Simulation summary

According to r2SCAN+U, MoLa3O7 (P212121) (at 300 K) has a κph ∥ a of 1.6 W/mK, a b-axis lattice thermal conductivity of 2.4 W/mK and a c-axis lattice thermal conductivity of 1.8 W/mK.
At the r2SCAN+rVV10 level, AgCuCdSiTe4 (I-4) (at 300 K) shows a phononic part of the thermal conductivity of 1.9 W/mK, a lattice thermal conductivity without isotope scattering of 1.9 W/mK, a polycrystalline lattice thermal conductivity (100 nm grain size) of 1.1 W/mK, a phonon thermal diffusivity of 1.4 mm²/s, an isochoric volumetric heat capacity of 1.36 MJ/(m³ K) and a specific-heat-weighted anharmonic phonon linewidth in percent of frequency of 3.0.
At the r2SCAN+U level, NbMnBa2O6 (I4/mmm) (at 600 K) shows a phononic part of the thermal conductivity of 3.3 W/mK, a lattice thermal conductivity without isotope scattering of 3.3 W/mK, a polycrystalline lattice thermal conductivity (100 nm grain size) of 2.8 W/mK, a phonon thermal diffusivity of 1.1 mm²/s, an isochoric volumetric heat capacity of 2.91 MJ/(m³ K) and a specific-heat-weighted anharmonic phonon linewidth in percent of frequency of 4.6.
At the r2SCAN meta-GGA level, Pd2Sr3O6 (C2/c) (at 300 K) shows a phononic part of the thermal conductivity of 5.0 W/mK, a lattice thermal conductivity without isotope scattering of 5.0 W/mK, a polycrystalline lattice thermal conductivity (100 nm grain size) of 3.6 W/mK, a phonon thermal diffusivity of 2.1 mm²/s, an isochoric volumetric heat capacity of 2.41 MJ/(m³ K) and a specific-heat-weighted anharmonic phonon linewidth in percent of frequency of 1.5.